Simulation summary

- Ti3Al7 (C2/m): DFT (LDA) density of states within about 0.2 eV of the Fermi level 0.476 states/eV per atom